Computed values

crystal  symmetry  case  functional  result  observed
CaTiF₆  R3̄m  -  HSE06+BSE  lowest direct exciton binding energy 3.046 eV; spectral position of the lowest-energy bright exciton 4.293 eV; real part of the complex refractive index at 589 nm with excitonic effects 1.648  -
LuMn₂Al₅  I4/mmm  -  DFT-PBEsol  average DOS within approximately ±0.4 eV of the Fermi level 0.436 states/eV per atom; largest on-site spin moment 2.201 Bohr magnetons  -
Ag2Cu2AlInGa2Se4Te4  C2  +2% biaxial strain in the (100) plane  DFT-PBEsol  volume 27 Å3/atom  -
BiSeI  P21/m  -  HSE06+D3(BJ)  computed band gap 1.9 eV  BiSeI (Pnma): optical gap = 1.28 eV (optical absorption)